DFT results

formula, system, functional, remark, ⁴⁷Ti anisotropic hyperfine coupling b (A∥ = a + 2b) [MHz]
rutile (TiO₂), "(Hᵢ + Ga_Ti) complex, charge -1, spin 1/2, about C1 symmetry, nucleus: Ti with 6 O at 1.95 to 2.04 Å, with the most spin", PBEsol on HSE06 geometries, "hardly checked against measurements for such a metal; the orbital term is left out, and may be large", 6.35